First-principles data

| Formula | Space group | Case | Method | Remark | Cell spin magnetic moment [μB] | Largest local magnetic moment (spin contribution) [μB] |
|---|---|---|---|---|---|---|
| α-Si3N4 | - | neutral nitrogen-site vacancy (site 4 of 4), supercell of 28 atoms | AM05 | - | 1 | 0.107 |
| ordered Ge0.5Si0.5O2 | Cmmm, orthorhombic | neutral germanium-site vacancy, supercell of 24 atoms | DFT (LDA) | - | 0.056 | 0.011 |
| TiSiO4 | I-4, tetragonal | substitutional silver on the silicon site, substitution level 1/4 | DFT-r2SCAN | - | 1 | 0.166 |
| MgCr2S4 | Fd-3m, cubic | substitutional palladium on the chromium site, 25% Pd substitution | DFT (LDA) | doubtful: the moment doesn't fit the electron count, so bands are partly filled on this k-mesh | 8.392 | 2.646 |
| Cs4NCl | P-43m | C substituting for N, 1 in 4 | DFT-PBEsol | doubtful: the moment doesn't fit the electron count, so bands are partly filled on this k-mesh | 2.621 | 1.039 |
| K2TaNbO6 | P4/mmm, tetragonal | neutral interstitial hydrogen atom, supercell of 40 atoms | DFT-PBEsol | doubtful | 0.333 | 0.161 |
| zinc-blende GaP | - | substitutional magnesium on the gallium site, 25% Mg substitution | DFT-PBEsol | doubtful | 0.311 | 0.035 |
| SrHBr | P4/nmm | neutral H vacancy, 24-atom cell | AM05 | doubtful: a missing or small moment may come from starting with too little spin, or none | 0.000 | 0.000 |